1. Rb2Tl2CdBr6 (#12): r2SCAN+rVV10 mean net atomic charge of Rb from Bader analysis 0.84 e, mean net atomic charge of Tl from Bader analysis 0.67 e, mean net atomic charge of Cd from Bader analysis 1.09 e, mean net atomic charge of Br from Bader analysis -0.69 e
2. LiCaAlN2 (#14): DFT (r2SCAN) mean net atomic charge of Li from Bader analysis 0.85 e, mean net atomic charge of Ca from Bader analysis 1.44 e, mean net atomic charge of Al from Bader analysis 2.43 e, mean net atomic charge of N from Bader analysis -2.36 e